{"formula": "a shorted capacitor of polar (Pca21) ZrO2 (001) between Ti-ended TiB2(0001) electrodes", "case": "8 cation planes thick, AlB2-type TiB2 strained to fit the film, abrupt single-domain model, polarization counted from cubic fluorite, at the interface that the polarization points toward", "xc": "r2SCAN+rVV10", "remark": "not checked against measurements; the film became distorted at an interface; the film reconstructed here", "areal density of contacts from the film's O to the electrode's Ti [per nm²]": 22.5, "shortest length of contacts from the film's O to the electrode's Ti [Å]": 2.09, "mean length of contacts from the film's O to the electrode's Ti [Å]": 2.19, "areal density of contacts from the film's Zr to the electrode's Ti [per nm²]": 23.8, "shortest length of contacts from the film's Zr to the electrode's Ti [Å]": 2.86, "mean length of contacts from the film's Zr to the electrode's Ti [Å]": 3.28}
{"formula": "ferroelectric o-phase (Pca21) Hf₀.₅Zr₀.₅O₂ (001) layer between two grounded Ti-terminated TiN (111) contacts", "case": "8 cation planes thick, ordered alloy, rock-salt TiN strained to fit the film, abrupt single-domain model, polarization counted from cubic fluorite, with 1/2 O removed and 1/2 N added for each outermost cation at its top interface, polarized toward the top interface, at the interface that the polarization points away from", "xc": "r2SCAN+rVV10", "remark": "not checked against measurements; the film became distorted at an interface", "areal density of contacts from the film's O to the electrode's Ti [per nm²]": 22.7, "shortest length of contacts from the film's O to the electrode's Ti [Å]": 2.08, "mean length of contacts from the film's O to the electrode's Ti [Å]": 2.16, "areal density of contacts from the film's Zr to the electrode's Ti [per nm²]": 13.9, "shortest length of contacts from the film's Zr to the electrode's Ti [Å]": 2.89, "mean length of contacts from the film's Zr to the electrode's Ti [Å]": 3.47}